Simulation summary

r2SCAN+rVV10 with HSE06 band edges gives Mo0.75W0.25Se2 on PtSeS (remark: this method failed a lab check: barrier for holes) a band offset VBM(bottom layer) − VBM(top layer) of -1.088 eV.
r²SCAN predicts that LaOs2 on 6H-SiC(000-1) has a specific interfacial energy of 0.82 J/m^2.
r2SCAN+rVV10 gives R-3m BaTiF6(01-12) on Pmmn CrSBr(001) a W_sep of 0.20 J/m^2, a shortest film–substrate distance of 3.20 Å and an interfacial dipole of 0.12 eV.
r2SCAN+rVV10 gives cubic antiperovskite Ca3PN(110)/rhombohedral RbTbSe2(10-14) a W_sep of 0.49 J/m^2, a shortest film–substrate distance of 2.92 Å and an interfacial dipole of -0.44 eV.
r2SCAN+rVV10 gives Fd-3m Bi2Ru2O7(110) on P-4m2 AlInP2(100) [zincblende (110)] a shortest film–substrate distance of 1.65 Å and an interfacial dipole of -1.40 eV.
r²SCAN predicts that RhW/amorphous HfO2 (remark: a learned potential made the glass; this method failed a lab check: effective work function on HfO₂) has an effective work function of the metal on the dielectric of 4.216 eV.
HSE gives Te in place of Si at the interface of SiO2 on Si(001), rough model (1.69×10¹⁴ per cm²) (remark: energies inside the oxide are probably several eV too high; a lone dopant may differ; an idealized interface; this method failed its lab check) an energy on the substitutional site in the interior of Si relative to the main interface site of 1.30 eV, a ΔE_site (Si-substitutional, at interface, main interface site = 0) of 0.00 eV, a ΔE_site (O-substitutional, at interface, main interface site = 0) of -0.05 eV and an energy at the Si site in bulk SiO2 relative to the main interface site of 6.44 eV.
a dielectric-dependent hybrid with spin–orbit coupling predicts that the junction between BiScO3 and SrZr0.25Sn0.75O3, coherently strained to (001)-oriented SrZr0.25Sn0.75O3 has a band offset VBM(first layer) − VBM(second layer) of 1.261 eV, a calculated bandgap of the first layer of 3.458 eV and a calculated bandgap of the second layer of 5.327 eV.
r²SCAN predicts that Hf2Ga3 on Si(111) has a specific interfacial energy of 0.82 J/m^2.
r2SCAN+rVV10 with HSE06 band edges predicts that a bilayer with MoS2 on top of MgAl2S4 (remark: this method failed a lab check: barrier for holes) has a band offset VBM(bottom layer) − VBM(top layer) of 0.276 eV.
r2SCAN with HSE06 band edges gives the O-terminated diamond(001)/TiRe interface (remark: this method failed its lab check) an n-SBH of 3.78 eV and a p-SBH of 1.51 eV.
r2SCAN+rVV10 predicts that the 1L-MoTe2/HfN(100) interface has a work per unit area to rigidly separate the interface of 1.560 J/m^2, a monolayer–substrate separation of 3.015 Å, a contact work function of 2.299 eV and a change in E_vac after adding the 2D layer of 1.933 eV.